Simulation summary

When Zr3CuO (space group Cmcm, no. 63) is calculated with r²SCAN, the minimum Zr–O interatomic distance is 2.28 Å and the minimum Zr–Cu interatomic distance is 2.71 Å.

We ran r²SCAN on FeUSe3 (space group Cmcm, no. 63) and found that its shear modulus of elasticity is 37.8 GPa, its tensile modulus is 97.2 GPa, its Poisson's ratio is 0.29, its ρ_calc is 8.02 g/cm^3, its bulk modulus B is 72.4 GPa and its universal anisotropic index is 0.43.

When VCrMnIr (space group F-43m, no. 216) is calculated with r²SCAN, the computed band gap is 0.00 eV.

When LiBi2MnO6 (space group R3) is calculated with r²SCAN+U, the formation enthalpy is -1.59 eV per atom.